## CsPuSbO<sub>6</sub> (Imma, #74)
r2SCAN results
size of the spin moment per plutonium atom with spin-orbit interaction included: 1.82 μ_B

## V<sub>2</sub>CuAl (P2<sub>1</sub>/m, #11)
r2SCAN results
mean Bader charge on vanadium atoms: 0.24 e
mean Bader charge on copper atoms: -1.25 e
mean Bader charge on aluminum atoms: 0.78 e

## ZrPt<sub>2</sub>Au (I-4m2, #119)
r2SCAN results
mean Bader charge on zirconium atoms: 1.92 e
mean Bader charge on platinum atoms: -0.72 e
mean Bader charge on gold atoms: -0.49 e

## BaBiAsO6 (P312)
r2SCAN results
hydrostatic pressure coefficient of the energy gap: 45.1 meV/GPa
theoretical slope of E<sub>g</sub> versus the natural logarithm of volume: -3.99 eV
theoretical direct band gap deformation potential ∂E<sub>g</sub>,dir/∂ln V: -3.95 eV
bulk modulus of elasticity: 88.6 GPa

## CuAuAl<sub>2</sub>Se<sub>4</sub> (I-42m, #121)
r2SCAN results
E_above_hull: 83 meV/atom
cohesive energy (E<sub>coh</sub>): 3.71 eV/atom
volumetric mass density: 5.72 g/cc
ΔE<sub>f</sub> with SOC: -0.629 eV/atom

## Ac2AsH2Cl (P-3m1)
r2SCAN results
electron DOS effective mass: 0.39 m_e
effective density of states in the conduction band at 300 K: 6.2e+18 per cm³
CB1–CB2 separation: 0.88 eV
m<sub>h</sub>*: 0.61 m_e
m*<sub>DOS</sub>,h: 0.97 m_e
effective valence band density of states (300 K): 2.4e+19 per cm³

## Ni<sub>7</sub>As (Fm-3m, #225)
r2SCAN results
absorptive part of the interband relative permittivity at 0.5 eV: 100
absorptive part of the interband relative permittivity at 0.75 eV: 58
absorptive part of the interband relative permittivity at 1 eV: 51
absorptive part of the interband relative permittivity at 1.25 eV: 45
absorptive part of the interband relative permittivity at 1.5 eV: 35
absorptive part of the interband relative permittivity at 2 eV: 24

## La<sub>2</sub>TiPd<sub>3</sub>Sn<sub>4</sub> (P-4m2, #115)
r2SCAN results
mean Bader charge on lanthanum atoms: 1.58 e
mean Bader charge on titanium atoms: 1.18 e
mean Bader charge on palladium atoms: -1.03 e
mean Bader charge on tin atoms: -0.31 e

## Y<sub>2</sub>Ir<sub>4</sub>SnGe<sub>3</sub> (P-4m2, #115), Ir-193 Mossbauer data
r2SCAN results
average Mössbauer isomer shift (IS) referenced to iridium metal: 0.05 mm/s

## C<sub>6</sub>H<sub>10</sub>Br<sub>2</sub>HgN<sub>2</sub>S<sub>4</sub> (P-1, #2)
r2SCAN+rVV10 results
electron band mass: 5.10 m_e

## Ti<sub>3</sub>MoC<sub>4</sub> (I4/mmm, #139)
r2SCAN results
(ρλ)_max (worst transport axis): 22.0 ×10⁻¹⁶ Ω m²

## CuI<sub>2</sub>Cl (P2<sub>1</sub>/m, #11)
r2SCAN+rVV10 results
theoretical E<sub>g</sub>^dir (with SOC): 0.89 eV